Calculated properties

Q: What does r²SCAN give for monoclinic Co2PbF10 (C2, monoclinic)?
A: The magnetic moment is 0.00 μB/atom.

Q: What does LDA give for tetragonal Ta4CrW3N4 (I4mm, tetragonal) (biaxially strained by -1.5% in the (001) plane)?
A: The electronic density of states near the Fermi level (within about 0.4 eV) is 0.290 states/eV per atom.

Task: estimate the PBEsol result for orthorhombic Au2In3Sb2 (Fmm2, orthorhombic).
Answer: largest Au–ligand distance in the first coordination shell 3.329 angstrom

Task: estimate the r2SCAN+rVV10 result for trigonal Mn2GeBr6 (P-31c, trigonal).
Answer: calculated density 4.449 g/cm³, mean nearest-neighbor separation 2.702 angstrom, lattice parameter a 6.756 angstrom and cell length c 12.50 angstrom

Q: What does PBEsol give for rhombohedral Sn7Ge6Si (R3m, rhombohedral)?
A: The formation enthalpy is 0.06 eV per atom.

Task: estimate the r²SCAN result for tetragonal Ir12Co2Ni (I4/m, tetragonal).
Answer: magnetic moment 0.41 μB/atom

Q: What does LDA give for orthorhombic Ge3Sn2SeTe4 (Imm2, orthorhombic) (biaxially strained by +1% in the (001) plane) (remark: doubtful: the gap is so narrow that the bands may be crossed or inverted)?
A: The calculated VBM–CBM gap is 0.06 eV.

Q: What does PET-OMat-S (machine-learned potential) give for hexagonal Mg3La3Pt2Pd (P-62m, hexagonal) (biaxially strained by -1% in the (0001) plane)?
A: The cell volume per atom is 23.7 Å³ per atom.